First-principles data

Crystal, Symmetry, Method, Electronic density of states near the Fermi level (within about 0.4 eV) [states/eV per atom]
Ta2NbWS8, P-6m2, LDA, 0.508